Simulation summary

Formula, Space group, Case, Method, Remark, Result
monoclinic ZrO2, P21/c, "Fe on Zr's site, in its lowest form at each charge", hybrid DFT (HSE06), the spin is unsure; not checked against measurements, relaxation volume in charge state 0 -3.0 Å3
diamond cubic Si, Fd-3m, "Al-F pair (Al_Si–F_i), lowest-energy configuration for each charge state", hybrid DFT (HSE06), -, "relaxation volume in charge state 0 17.5 Å3; dE_f/dε for biaxial strain in the (001) plane, tension positive, q = 0 -135 meV/%; strain sensitivity of the defect formation energy under [110] uniaxial tensile stress, signed minimum over orientations (q = 0) -95 meV/%; strain sensitivity of the defect formation energy under [110] uniaxial tensile stress, signed maximum over orientations (q = 0) -31 meV/%"
Ta2Si, I4/mcm, "native Ta interstitial (Ta_i), one host Si atom pushed out of its lattice position", DFT (r2SCAN), -, relaxation volume V_rel calculated with a supercell of 192 lattice sites 27.9 Å3; nearest defect atom–Si distance 2.49 Å; net atomic charge of the Ta defect atom from Bader analysis -0.19 e
cubic BN, -, "C-O pair (CN–ON), lowest-energy configuration for each charge state", DFT (r2SCAN), not checked against measurements, "relaxation volume in charge state 0 2.3 Å3; minimum dE_f/dε over defect orientations for biaxial tensile strain in the (001) plane, charge state 0 -91 meV/%; upper bound over defect orientations of the formation energy change per unit tensile biaxial strain in the (001) plane, defect charge 0 -84 meV/%; strain sensitivity of the defect formation energy under [110] uniaxial tensile stress, signed minimum over orientations (q = 0) -52 meV/%; strain sensitivity of the defect formation energy under [110] uniaxial tensile stress, signed maximum over orientations (q = 0) -36 meV/%"
zinc-blende SiGe, -, "vacancy-H pair (v_Si–H_i), ordered alloy, lowest-energy configuration for each charge state", hybrid DFT (HSE06), the spin is unsure; not checked against measurements, "relaxation volume at charge -1, Fermi level at the top of the valence band -6.5 Å3; relaxation volume in charge state -1 with the Fermi level at the conduction band minimum -3.7 Å3; biaxial strain coefficient of the formation energy ((001) plane, tensile strain positive) in charge state -1, Fermi energy at the valence-band maximum 44 meV/%; minimum ∂E_form/∂ε over orientations, uniaxial tension along [110] with lateral relaxation, charge state -1, Fermi level at Ev -5 meV/%; upper limit over orientations of the formation energy vs. tensile strain slope, uniaxial stress along [110], charge -1, Fermi energy at the valence band edge 48 meV/%"
anatase TiO2, I4_1/amd, "Al-N pair (AlTi–NO), lowest-energy configuration for each charge state", DFT (r2SCAN), not checked against measurements, "relaxation volume at charge +4, Fermi level at the top of the valence band 16.6 Å3; relaxation volume in charge state +4 with the Fermi level at the conduction band minimum 14.4 Å3; biaxial strain coefficient of the formation energy ((001) plane, tensile strain positive) in charge state +4, Fermi energy at the valence-band maximum -78 meV/%; minimum ∂E_form/∂ε over orientations, uniaxial tension along [100] with lateral relaxation, charge state +4, Fermi level at Ev -87 meV/%; upper limit over orientations of the formation energy vs. tensile strain slope, uniaxial stress along [100], charge +4, Fermi energy at the valence band edge 23 meV/%"
ferroelectric orthorhombic HfO2, -, "vacancy-H pair (v_Hf–H_i), lowest-energy configuration for each charge state", hybrid DFT (HSE06), not checked against measurements, "relaxation volume at charge -3, Fermi level at the top of the valence band 7.5 Å3; relaxation volume in charge state -3 with the Fermi level at the conduction band minimum 3.3 Å3; biaxial strain coefficient of the formation energy ((001) plane, tensile strain positive) in charge state -3, Fermi energy at the valence-band maximum -89 meV/%; strain derivative of the defect formation energy under uniaxial tension along [100], charge state -3, Fermi level at the VBM 16 meV/%"
wurtzite AlN, P63mc, "interstitial Zn, in the lowest form on its migration path", DFT-PBEsol, a rival form or path lies close; not checked against measurements, relaxation volume in charge state 0 17.4 Å3
Al3Hf, I4/mmm, "missing Al atom (VAl), 2b sublattice of Al, Strukturbericht D0_22", DFT (r2SCAN), -, relaxation volume V_rel calculated with a supercell of 256 lattice sites -2.3 Å3; d_min(vacancy–Hf) 2.74 Å
β-Si3N4, -, "Si-site Cr (CrSi), lowest-energy configuration for each charge state", DFT (r2SCAN), not checked against measurements, "relaxation volume at charge -2, Fermi level at the top of the valence band 11.4 Å3; relaxation volume in charge state -2 with the Fermi level at the conduction band minimum 6.7 Å3"
zinc-blende AlAs, F-43m, "vacancy-H pair (v_As–H_i), lowest-energy configuration for each charge state", DD-r2SCAN, not checked against measurements, "relaxation volume at charge +2, Fermi level at the top of the valence band 7.7 Å3; relaxation volume in charge state +2 with the Fermi level at the conduction band minimum 1.9 Å3; biaxial strain coefficient of the formation energy ((001) plane, tensile strain positive) in charge state +2, Fermi energy at the valence-band maximum -40 meV/%; minimum ∂E_form/∂ε over orientations, uniaxial tension along [110] with lateral relaxation, charge state +2, Fermi level at Ev -25 meV/%; upper limit over orientations of the formation energy vs. tensile strain slope, uniaxial stress along [110], charge +2, Fermi energy at the valence band edge -14 meV/%"
MoSi2, I4/mmm, off-center Ar on the Mo site, DFT (r2SCAN), -, relaxation volume V_rel calculated with a supercell of 225 lattice sites 14.2 Å3; nearest defect atom–Si distance 2.26 Å; distance of the Ar defect atom from the centre of its site 0.81 Å; net atomic charge of the Ar defect atom from Bader analysis -0.31 e
FeSi-type CoSi, -, Co-site Au (AuCo), DFT-PBEsol, not checked against measurements, Ω_rel 9.3 Å3; slope of the defect formation energy versus biaxial strain in the (001) plane (tensile positive) -171 meV/%; strain derivative of the defect formation energy under uniaxial tension along [100] -61 meV/%
Nb3Al, Pm-3n, Cl in an interstitial position (Cl_i), DFT (r2SCAN), the lattice has imaginary phonons in one or more functionals; a host atom left its site as it relaxed; may depend on the cell's size; another form has nearly the same energy, relaxation volume V_rel calculated with a supercell of 216 lattice sites 21.4 Å3; nearest defect atom–Al distance 2.16 Å; net atomic charge of the Cl defect atom from Bader analysis -1.19 e
tetragonal GeO2, -, "Ge-site W (WGe), lowest-energy configuration for each charge state", hybrid DFT (HSE06), not checked against measurements, "relaxation volume at charge +1, Fermi level at the top of the valence band 5.7 Å3; relaxation volume in charge state +1 with the Fermi level at the conduction band minimum 14.2 Å3"
α-Al2O3, R-3c, "Cl-vacancy pair (ClO–VO), in the energetically most favorable arrangement on its migration route", hybrid DFT (HSE06), a rival form or path lies close; not checked against measurements, "relaxation volume at charge +1, Fermi level at the top of the valence band 9.6 Å3; relaxation volume in charge state +1 with the Fermi level at the conduction band minimum 17.9 Å3"
face-centered cubic Au, -, "Al–vacancy pair (AlAu–VAu), in the energetically most favorable arrangement on its migration route", DFT-PBEsol, a rival form or path lies close; this method missed its lab check, Ω_rel -9.6 Å3
PtAl, P2_13, Pt antisite on the Al site (PtAl), DFT (r2SCAN), -, relaxation volume V_rel calculated with a supercell of 128 lattice sites 4.2 Å3; Bader charge of the Pt antisite atom -0.66 e
theta-TaN, P-6m2, Y on Ta's site, DFT (r2SCAN), a doubtful electronic state; not checked against measurements, Ω_rel 6.2 Å3; solute local moment 0.1 Bohr magnetons; total magnetization change on defect formation 1.0 Bohr magnetons; slope of the defect formation energy versus biaxial strain in the (001) plane (tensile positive) -266 meV/%; strain derivative of the defect formation energy under uniaxial tension along [100] -94 meV/%
4H-SiC, -, "C-site B (BC), lowest-energy configuration for each charge state", DD-r2SCAN, not checked against measurements, "relaxation volume in charge state 0 4.8 Å3; dE_f/dε for biaxial strain in the (001) plane, tension positive, q = 0 -90 meV/%; strain sensitivity of the defect formation energy under [100] uniaxial tensile stress, signed minimum over orientations (q = 0) -65 meV/%; strain sensitivity of the defect formation energy under [100] uniaxial tensile stress, signed maximum over orientations (q = 0) 22 meV/%"
InGaZnO4, P2/m, "Ga on Zn's site next to interstitial O, with its cations ordered, in its lowest form at each charge", DFT (r2SCAN), the pair may not be bound; not checked against measurements, "relaxation volume at charge +1, Fermi level at the top of the valence band 12.9 Å3; relaxation volume in charge state +1 with the Fermi level at the conduction band minimum 16.1 Å3; biaxial strain coefficient of the formation energy ((001) plane, tensile strain positive) in charge state +1, Fermi energy at the valence-band maximum -17 meV/%; strain derivative of the defect formation energy under uniaxial tension along [100], charge state +1, Fermi level at the VBM 11 meV/%"
face-centered cubic Al, -, "Sn–vacancy pair (SnAl–VAl), in the energetically most favorable arrangement on its migration route", DFT (r2SCAN), the same calculation in PBEsol missed its lab check, Ω_rel 6.0 Å3
hafnon (HfSiO4), -, "B-vacancy pair (BSi–VO), lowest-energy configuration for each charge state", DD-r2SCAN, not checked against measurements, "relaxation volume at charge +1, Fermi level at the top of the valence band -4.8 Å3; relaxation volume in charge state +1 with the Fermi level at the conduction band minimum -0.9 Å3; biaxial strain coefficient of the formation energy ((001) plane, tensile strain positive) in charge state +1, Fermi energy at the valence-band maximum 38 meV/%; minimum ∂E_form/∂ε over orientations, uniaxial tension along [100] with lateral relaxation, charge state +1, Fermi level at Ev -38 meV/%; upper limit over orientations of the formation energy vs. tensile strain slope, uniaxial stress along [100], charge +1, Fermi energy at the valence band edge 75 meV/%"
wurtzite GaN, P6_3mc, "F-vacancy pair (FN–VN), in the energetically most favorable arrangement on its migration route", hybrid DFT (HSE06), the pair may not be bound; a rival form or path lies close; not checked against measurements, "relaxation volume at charge +3, Fermi level at the top of the valence band 7.6 Å3; relaxation volume in charge state +3 with the Fermi level at the conduction band minimum 25.9 Å3"
AlSb, F-43m, "Y_Al at the (111) intrinsic stacking fault, in the q = 0 charge state", r2SCAN (VASP), -, relaxation volume Ω_rel in the bulk-like region distant from the fault 23.0 Å3
InAs, F-43m, "B_In at the (111) intrinsic stacking fault, in the q = 0 charge state", r2SCAN (VASP), -, relaxation volume Ω_rel in the bulk-like region distant from the fault -39.1 Å3
hexagonal close-packed Ru, -, "Mn–vacancy pair (MnRu–VRu), in the energetically most favorable arrangement on its migration route", DFT (r2SCAN), a rival form or path lies close; the same calculation in PBEsol missed its lab check, Ω_rel -4.0 Å3
bixbyite Y2O3, -, "Y-site Zr (ZrY), lowest-energy configuration for each charge state", hybrid DFT (HSE06), not checked against measurements, "relaxation volume at charge -1, Fermi level at the top of the valence band 0.1 Å3; relaxation volume in charge state -1 with the Fermi level at the conduction band minimum -4.5 Å3; min. slope of formation energy vs. (001) biaxial tensile strain across orientational variants of the defect, q = -1, EF = VBM -8 meV/%; largest (most positive) strain derivative of the formation energy among defect orientations, (001) biaxial tension, charge state -1, Fermi level at the valence band maximum 2 meV/%; minimum ∂E_form/∂ε over orientations, uniaxial tension along [110] with lateral relaxation, charge state -1, Fermi level at Ev -35 meV/%; upper limit over orientations of the formation energy vs. tensile strain slope, uniaxial stress along [110], charge -1, Fermi energy at the valence band edge 37 meV/%"
C, Fd-3m, "B on C's site next to Si on C's site, in its lowest form at each charge", hybrid DFT (HSE06), -, "relaxation volume in charge state 0 10.2 Å3; dE_f/dε for biaxial strain in the (001) plane, tension positive, q = 0 -529 meV/%; strain sensitivity of the defect formation energy under [110] uniaxial tensile stress, signed minimum over orientations (q = 0) -300 meV/%; strain sensitivity of the defect formation energy under [110] uniaxial tensile stress, signed maximum over orientations (q = 0) -224 meV/%"
CuAu-type InGaAs2, -, "Ni in an interstitial position (Ni_i), ordered alloy, lowest-energy configuration along the migration path", hybrid DFT (HSE06), a rival form or path lies close; not checked against measurements, relaxation volume in charge state 0 6.3 Å3
B2 NiAl, Pm-3m, Ni-site Ga (GaNi), RPBE, not checked against measurements, Ω_rel 7.1 Å3; slope of the defect formation energy versus biaxial strain in the (001) plane (tensile positive) -46 meV/%; strain derivative of the defect formation energy under uniaxial tension along [100] -14 meV/%
zinc-blende InP, -, "Ge-vacancy pair (GeIn–VIn), in the energetically most favorable arrangement on its migration route", DD-r2SCAN, the same calculation in r2SCAN missed its lab check, "relaxation volume at charge -2, Fermi level at the top of the valence band -31.7 Å3; relaxation volume in charge state -2 with the Fermi level at the conduction band minimum -59.8 Å3"